Within PET-MAD-S 1.6 (machine-learned potential), the point defect Rh_Pt in Pt3In2 (No. 194) (1 out of 24) is found to have a substitution energy of 0.39 eV.
The point defect Sb_Cd in Mg2CdZnSe4 (No. 156) (1 out of 4) was studied in DFT (PBEsol) (remark: doubtful: the moment doesn't fit the electron count, so bands are partly filled on this k-mesh), where its calculated widest gap near the Fermi level equals 0.639 eV and its calculated gap between filled and empty levels equals 0.000 eV.
Sn substituting for As (site 2 of 3) in Ga6As5Sb (Pmm2) (1 in 20) was studied in SG4 (remark: doubtful: it includes the strain energy of another functional's geometry), where its substitution energy equals 1.23 eV.
Within DFT (PBEsol), Ru substituting for Cd in rock-salt CdS (Fm-3m) (1 in 27) (remark: doubtful) is found to have a substitution energy of 1.05 eV.